DFT results

1. In3ScAl2N6 (indium scandium aluminum nitride) (space group P31m, #157): LAK formation energy -0.85 eV/atom
2. intermetallic Ag3Cd (space group Pnnm, #58): PW91 density of states within about 0.2 eV of the Fermi level 0.270 states/eV per atom